First-principles data

At the HISS level, N occupying the oxygen site in underdense a-InGaZnO4 (ρ = 5.24 g cm⁻³) (on a threefold-coordinated O site with Ga (1.81, 1.85 Å) and Zn (2.01 Å) neighbors in the pristine host) (remark: a learned potential made the glass; not checked against measurements, and a related check on crystals missed; a single hole may be bound too weakly; one site in one model; may include the glass's own relaxation; includes a lasting rearrangement of the glass) shows a (0/-) level's depth below the conduction band minimum of 0.78 eV and a (0/-) level relative to the valence band maximum of 2.60 eV.